DFT results

## W at a Ni site of the [001] Σ5 (310) symmetric tilt grain boundary in C1 (CaF2-type) NiSi2, one solute atom per 0.92 nm²
r²SCAN results
remark: not checked against measurements; the solute relaxes over 1 Å off that site
solute segregation energy to the energetically preferred site from a substitutional site in bulk NiSi2 (negative if bound): -0.82 eV

## P substituting for Ni at the metastable form of the coincidence interface of Si-terminated NiSi2(111) with N-terminated TiN(111), substituting on the most open Ni site, one solute atom per 0.88 nm², matched at 7:12 surface cells, rotated by 10.9°, TiN strained by -2.8% and -2.8%
r²SCAN results
remark: not checked against measurements; an idealized interface, with no sites tried inside the TiN; the clean interface may be only metastable
E_seg relative to a substitutional site in bulk NiSi2 (negative if bound): -2.34 eV